Computed values

crystal & symmetry & system & theory & remark & ⁶¹Ni anisotropic hyperfine coupling (A$_{∥}$ − A$_{iso}$)/2 [MHz] \\
\hline
diamond cubic Si & Fd-3m & Ni on Si's site, charge -1, spin 1/2, about Cs symmetry, nucleus: Ni with 4 Si at 2.23 to 2.27 Å, part of the defect and with the most spin & PBEsol on HSE06 geometries & transition-metal guests' couplings missed their lab check; not the lowest state that a search found; the ground state is unsure; the orbital term is left out, and may be large & 21.6 \\
wurtzite gallium(III) nitride & - & nickel interstitial (Ni$_\text{i}$), charge +1, spin 1/2, about Cs symmetry, nucleus: Ni with 3 N at 1.92 to 1.98 Å and 6 Ga at 2.31 to 2.46 Å, part of the defect and with the most spin & HSE & transition-metal guests' couplings missed their lab check; the orbital term is left out, and may be large & 81.8 \\